formula & system & method & remark & energy barrier for the surface reaction from the adsorbed initial state [eV] & difference in gas-referenced transition-state energy between the covered and clean surfaces (covered − clean) [eV] \\
\hline
reaction Co(iPr-dad)2* → Co(CH3CH(CH3)NCHCNCH(CH3)CH3)(iPr-dad)* + H* on Si-terminated CoSi2(111) precovered with 6.1 H per nm² & 1.49 nm² cell, iPr-dad: 1,4-diisopropyl-1,4-diazabutadiene & rev-vdW-DF2 & this method missed its lab check on clean surfaces' barriers & 1.14 & 0.51 \\